Formula, Space group, Case, Functional, Result
MgIn₂SeS₃, P1, under uniaxial strain of +1.2% in the [100] direction, GGA-PBEsol, ε(0) 9.1
LaScIn intermetallic, P4/nmm, -, r²SCAN, "DOS within ~0.2 eV of E_F 1.487 states/eV per atom; direction-averaged Drude plasma frequency 2.393 eV; Drude plasma frequency for light polarized in the basal plane 2.099 eV; ħω_p,c 2.891 eV; directionally averaged resistivity–mean free path product 15.59 10⁻¹⁶ Ω m²; ρλ figure of merit for basal-plane transport 18.16 10⁻¹⁶ Ω m²"
CsCl-type ruthenium monosilicide, -, -, GGA-PBEsol, DOS within ~0.4 eV of E_F 0.151 states/eV per atom; isotropic shear modulus μ (Hill approximation) 118.1 GPa; Hill-averaged Young's modulus 310.1 GPa; C11 535.7 GPa; C12 146.4 GPa; C44 83.52 GPa
SrPdCl₆ (strontium palladium chloride), R3̄m, -, r²SCAN, formation energy from the elements -1.36 eV atom⁻¹